Simulation summary

We ran DFT-r2SCAN on cubic RaCaRh$_{2}$H$_{6}$ in Fm-3m, No. 225 and found that its ρ$_{ph}$(300 K) along the best-conducting direction (r2SCAN) is 20.01 μΩ·cm, its r2SCAN electrical resistivity anisotropy ratio (max/min) is 1, its r2SCAN electron-phonon resistivity at 77 K in the Ziman approximation is 0.73 μΩ·cm, its phonon-limited TCR at 300 K is 0.565 % per K, its Drude mean free time of electrons at 300 K from the r2SCAN functional is 7.7 fs and its r2SCAN plasma frequency is 5.63 eV. We ran DFT-r2SCAN on cubic Th$_{4}$GeAs$_{3}$ in Pm-3m, No. 221 and found that its ρ$_{ph}$(300 K) along the best-conducting direction (r2SCAN) is 18.46 μΩ·cm, its r2SCAN electrical resistivity anisotropy ratio (max/min) is 1, its r2SCAN electron-phonon resistivity at 77 K in the Ziman approximation is 3.37 μΩ·cm, its phonon-limited temperature coefficient of resistivity α (r2SCAN, 300 K) is 0.352 % per K, its Drude mean free time of electrons at 300 K from the r2SCAN functional is 13.7 fs and its r2SCAN plasma frequency is 4.39 eV. When cubic Y$_{3}$AlBr$_{3}$ in Pm-3m, No. 221 is calculated with DFT-r2SCAN, the ρ$_{ph}$(300 K) along the best-conducting direction (r2SCAN) is 29.35 μΩ·cm, the r2SCAN electrical resistivity anisotropy ratio (max/min) is 1, the r2SCAN electron-phonon resistivity at 77 K in the Ziman approximation is 4.82 μΩ·cm, the phonon-limited temperature coefficient of resistivity α (r2SCAN, 300 K) is 0.36 % per K, the Drude mean free time of electrons at 300 K from the r2SCAN functional is 21.0 fs and the r2SCAN plasma frequency is 2.82 eV. We ran DFT-r2SCAN on hexagonal Ta$_{2}$ZnC in P6$_{3}$/mmc, No. 194 and found that its ρ$_{ph}$(300 K) along the best-conducting direction (r2SCAN) is 32.40 μΩ·cm, its r2SCAN electrical resistivity anisotropy ratio (max/min) is 1.32, its r2SCAN electron-phonon resistivity at 77 K in the Ziman approximation is 6.43 μΩ·cm, its phonon-limited temperature coefficient of resistivity α (r2SCAN, 300 K) is 0.378 % per K, its Drude mean free time of electrons at 300 K from the r2SCAN functional is 16.3 fs and its r2SCAN plasma frequency is 2.79 eV. When tetragonal lanthanum dibromide in I4/mmm, No. 139 is calculated with DFT-r2SCAN, the ρ$_{ph}$(300 K) along the best-conducting direction (r2SCAN) is 31.82 μΩ·cm, the r2SCAN electrical resistivity anisotropy ratio (max/min) is 48.55, the r2SCAN electron-phonon resistivity at 77 K in the Ziman approximation is 9.40 μΩ·cm, the phonon-limited temperature coefficient of resistivity α (r2SCAN, 300 K) is 0.35 % per K, the Drude mean free time of electrons at 300 K from the r2SCAN functional is 15.5 fs and the r2SCAN plasma frequency is 2.59 eV. When cubic LiCa$_{3}$N in Pm-3m, No. 221 is calculated with DFT-r2SCAN, the ρ$_{ph}$(300 K) along the best-conducting direction (r2SCAN) is 16.84 μΩ·cm, the r2SCAN electrical resistivity anisotropy ratio (max/min) is 1, the resistivity due to phonon scattering at 77 K, calculated with Ziman's formula is 1.72 μΩ·cm, the phonon-limited temperature coefficient of resistivity α (r2SCAN, 300 K) is 0.393 % per K, the Drude mean free time of electrons at 300 K from the r2SCAN functional is 19.7 fs and the r2SCAN plasma frequency is 3.84 eV. We ran DFT-r2SCAN on orthorhombic ScAlC in Cmcm, No. 63 and found that its ρ$_{ph}$(300 K) along the best-conducting direction (r2SCAN) is 12.01 μΩ·cm, its r2SCAN electrical resistivity anisotropy ratio (max/min) is 2.64, its r2SCAN electron-phonon resistivity at 77 K in the Ziman approximation is 1.14 μΩ·cm, its phonon-limited temperature coefficient of resistivity α (r2SCAN, 300 K) is 0.48 % per K, its Drude mean free time of electrons at 300 K from the r2SCAN functional is 35.0 fs and its r2SCAN plasma frequency is 2.64 eV. When Ti2ZnC in P63/mmc is calculated with DFT-r2SCAN, the ρ$_{ph}$(300 K) along the best-conducting direction (r2SCAN) is 20.99 μΩ·cm. When LuAu2 in I4/mmm is calculated with DFT-r2SCAN, the ρ$_{ph}$(300 K) along the best-conducting direction (r2SCAN) is 7.20 μΩ·cm, the r2SCAN electrical resistivity anisotropy ratio (max/min) is 1.25, the r2SCAN electron-phonon resistivity at 77 K in the Ziman approximation is 1.76 μΩ·cm, the phonon-limited temperature coefficient of resistivity α (r2SCAN, 300 K) is 0.34 % per K, the Drude scattering time τ at 300 K is 21.5 fs and the r2SCAN plasma frequency is 5.24 eV. We ran DFT-r2SCAN on YbCuBi in P63mc and found that its ρ$_{ph}$(300 K) along the best-conducting direction (r2SCAN) is 26.21 μΩ·cm. When orthorhombic Sr$_{2}$Pd$_{2}$Cd in Immm, No. 71 is calculated with DFT-r2SCAN, the ρ$_{ph}$(300 K) along the best-conducting direction (r2SCAN) is 8.72 μΩ·cm, the r2SCAN electrical resistivity anisotropy ratio (max/min) is 1.85, the resistivity due to phonon scattering at 77 K, calculated with Ziman's formula is 2.43 μΩ·cm, the phonon-limited temperature coefficient of resistivity α (r2SCAN, 300 K) is 0.344 % per K, the Drude mean free time of electrons at 300 K from the r2SCAN functional is 19.2 fs and the r2SCAN plasma frequency is 4.69 eV. We ran DFT-r2SCAN on cubic Li$_{2}$MgPt in F-43m, No. 216 and found that its ρ$_{ph}$(300 K) along the best-conducting direction (r2SCAN) is 11.48 μΩ·cm, its r2SCAN electrical resistivity anisotropy ratio (max/min) is 1, its r2SCAN electron-phonon resistivity at 77 K in the Ziman approximation is 2.02 μΩ·cm, its phonon-limited temperature coefficient of resistivity α (r2SCAN, 300 K) is 0.37 % per K, its Drude mean free time of electrons at 300 K from the r2SCAN functional is 11.5 fs and its r2SCAN plasma frequency is 6.08 eV. When cubic NaYTl$_{2}$ in Fm-3m, No. 225 is calculated with DFT-r2SCAN, the ρ$_{ph}$(300 K) along the best-conducting direction (r2SCAN) is 16.63 μΩ·cm, the r2SCAN electrical resistivity anisotropy ratio (max/min) is 1, the r2SCAN electron-phonon resistivity at 77 K in the Ziman approximation is 3.75 μΩ·cm, the phonon-limited temperature coefficient of resistivity α (r2SCAN, 300 K) is 0.34 % per K, the Drude mean free time of electrons at 300 K from the r2SCAN functional is 12.0 fs and the r2SCAN plasma frequency is 4.95 eV. When hexagonal Hf$_{4}$GaAlC$_{2}$ in P-6m2, No. 187 is calculated with DFT-r2SCAN, the ρ$_{ph}$(300 K) along the best-conducting direction (r2SCAN) is 13.44 μΩ·cm. When ScNiSn in Pnma is calculated with DFT-r2SCAN, the ρ$_{ph}$(300 K) along the best-conducting direction (r2SCAN) is 22.90 μΩ·cm, the r2SCAN electrical resistivity anisotropy ratio (max/min) is 1.8, the r2SCAN electron-phonon resistivity at 77 K in the Ziman approximation is 5.69 μΩ·cm, the phonon-limited temperature coefficient of resistivity α (r2SCAN, 300 K) is 0.355 % per K, the Drude mean free time of electrons at 300 K from the r2SCAN functional is 11.8 fs and the r2SCAN plasma frequency is 3.61 eV. When cubic Sc$_{2}$RhIr in Fm-3m, No. 225 is calculated with DFT-r2SCAN, the ρ$_{ph}$(300 K) along the best-conducting direction (r2SCAN) is 4.48 μΩ·cm, the r2SCAN electrical resistivity anisotropy ratio (max/min) is 1, the resistivity due to phonon scattering at 77 K, calculated with Ziman's formula is 0.62 μΩ·cm, the phonon-limited temperature coefficient of resistivity α (r2SCAN, 300 K) is 0.38 % per K, the Drude mean free time of electrons at 300 K from the r2SCAN functional is 76.5 fs and the r2SCAN plasma frequency is 3.78 eV.